{"compound": "tetragonal Ir2 Nb5 Ta1", "space_group": "P-4m2", "method": "DFT-HSE06", "density of states within about 0.4 eV of the Fermi level [states/eV per atom]": 0.481}
{"compound": "tetragonal Ga1 Se1 Zr1", "space_group": "P4/nmm", "system": "P substitutional on Se, site fraction 1/8", "method": "DFT (LDA)", "density of states within about 0.4 eV of the Fermi level [states/eV per atom]": 0.449}
{"compound": "CaLa4Te5", "space_group": "I4/m", "system": "P substituting for Te (next to 1 Ca and 5 La), 1 in 15", "method": "DFT-r2SCAN", "density of states within about 0.4 eV of the Fermi level [states/eV per atom]": 0.547}
{"compound": "tetragonal Al1 Au2 Pd2", "space_group": "I4/mmm", "system": "Zn substitutional on Al, site fraction 1/5", "method": "DFT-HSE06", "density of states within about 0.4 eV of the Fermi level [states/eV per atom]": 0.230}
{"compound": "Si5C", "space_group": "P2/m", "system": "As substituting for Si (site 3 of 5), 1 in 20", "method": "GFN1-xTB (tight binding)", "density of states within about 0.4 eV of the Fermi level [states/eV per atom]": 0.253}
{"compound": "rhombohedral Al2 As4 In5 N3", "space_group": "R3m", "system": "P substitutional on As (site 4 of 4), 25% P substitution", "method": "DFT-PBEsol", "density of states within about 0.4 eV of the Fermi level [states/eV per atom]": 0.068}
{"compound": "cubic Mo3 Zn1", "space_group": "Pm-3n", "system": "Al substitutional on Zn, site fraction 1/8", "method": "DFT-HSE06", "density of states within about 0.4 eV of the Fermi level [states/eV per atom]": 0.459}
{"compound": "tetragonal Al4 Co2 Ta1 Ti1", "space_group": "P4mm", "system": "Hf substitutional on Ta, site fraction 1/4", "method": "rev-vdW-DF2", "density of states within about 0.4 eV of the Fermi level [states/eV per atom]": 0.704}
{"compound": "tetragonal Nb8 Rh1", "space_group": "I4/mmm", "method": "DFT-PBEsol", "density of states within about 0.4 eV of the Fermi level [states/eV per atom]": 0.886}
{"compound": "BaSrPdAg", "space_group": "C2", "method": "r²SCAN+D3(BJ)", "density of states within about 0.4 eV of the Fermi level [states/eV per atom]": 0.492}
{"compound": "tetragonal B2 Ga1 Mg2 Rh5", "space_group": "P4/mbm", "system": "Sn substitutional on Ga, site fraction 1/4", "method": "DFT-HSE06", "density of states within about 0.4 eV of the Fermi level [states/eV per atom]": 0.204}
{"compound": "LaPd8Cu4", "space_group": "C2/m", "method": "optPBE-vdW", "density of states within about 0.4 eV of the Fermi level [states/eV per atom]": 0.750}
{"compound": "monoclinic Pt7 Ti1", "space_group": "C2/m", "system": "Ta substitutional on Ti, site fraction 1/4", "method": "DFT-HSE06", "density of states within about 0.4 eV of the Fermi level [states/eV per atom]": 0.589}
{"compound": "ScTiNi4Ga2", "space_group": "P-6m2", "method": "SCAN+rVV10", "density of states within about 0.4 eV of the Fermi level [states/eV per atom]": 0.640}
{"compound": "monoclinic Hf1 Mo1 N6 Ti4", "space_group": "C2/m", "system": "neutral Hf-on-Ti antisite defect (site 2 of 2), 36-atom host supercell", "method": "r²SCAN+D3(BJ)", "density of states within about 0.4 eV of the Fermi level [states/eV per atom]": 0.369}
{"compound": "Co3Si2", "space_group": "P-3m1", "system": "Sb substituting for Si, 1 in 12", "method": "WC", "density of states within about 0.4 eV of the Fermi level [states/eV per atom]": 0.526}
{"compound": "orthorhombic Co1 Ta1 Te5", "space_group": "Cmcm", "method": "DFT-HSE06", "density of states within about 0.4 eV of the Fermi level [states/eV per atom]": 0.333}
{"compound": "monoclinic La6 P1 Sb5", "space_group": "C2/m", "system": "Ca substitutional on La (site 2 of 2), site fraction 1/18", "method": "DFT-HSE06", "remark": "doubtful", "density of states within about 0.4 eV of the Fermi level [states/eV per atom]": 0.201}
{"compound": "SrWGaO5", "space_group": "C2/c", "method": "DFT-PBEsol", "density of states within about 0.4 eV of the Fermi level [states/eV per atom]": 0.356, "shear modulus (Hill average) [GPa]": 44.52, "Young's modulus (Hill average) [GPa]": 117.7, "Poisson's ratio (Hill average)": 0.322, "longitudinal speed of sound in a polycrystal [km/s]": 5.078, "transverse speed of sound in a polycrystal [km/s]": 2.604}
{"compound": "monoclinic Ag2 Ir13 Ta12", "space_group": "Cm", "system": "short dopant–dopant distance", "method": "DFT-r2SCAN", "density of states within about 0.4 eV of the Fermi level [states/eV per atom]": 0.661}
{"compound": "monoclinic Co1 P2 Ru1", "space_group": "P21/m", "system": "neutral P-on-Co antisite defect, 32-atom host supercell", "method": "vdW-DF-cx", "density of states within about 0.4 eV of the Fermi level [states/eV per atom]": 0.439}
{"compound": "V3Co", "space_group": "Pm-3n", "system": "Ge substituting for V, 1 in 24", "method": "BEEF-vdW", "density of states within about 0.4 eV of the Fermi level [states/eV per atom]": 1.090}
{"compound": "tetragonal B2 Ba1 Ir2", "space_group": "I4/mmm", "system": "neutral missing B atom, 25-atom host supercell", "method": "BLYP", "density of states within about 0.4 eV of the Fermi level [states/eV per atom]": 0.389}
{"compound": "orthorhombic Ni1 P2", "space_group": "Pnnm", "system": "Ag substitutional on Ni, 12.5% Ag substitution", "method": "r²SCAN+rVV10", "density of states within about 0.4 eV of the Fermi level [states/eV per atom]": 0.278}